Calculated properties

An ordered monolayer of the phosphonic acid C12H27O3P (R-PO(OH)2 → RPO3H* + ½ H2, R = dodecyl) on clean Mo(110) (4.77 molecules per nm², 1 per cell) was studied in optB88-vdW on rev-vdW-DF2 geometries (remark: not checked against measurements; noisy by about 0.05 eV), where its work function of the uncoated surface equals 4.85 eV.
An ordered monolayer of the phosphonic acid C10H6F17O3P (R-PO(OH)2 → RPO3* + H2, R = 1H,1H,2H,2H-perfluorodecyl) on clean Cu(100) (3.16 molecules per nm², 1 per cell) was studied in optB88-vdW on rev-vdW-DF2 geometries (remark: not checked against measurements; noisy by about 0.05 eV), where its work function of the uncoated surface equals 4.85 eV.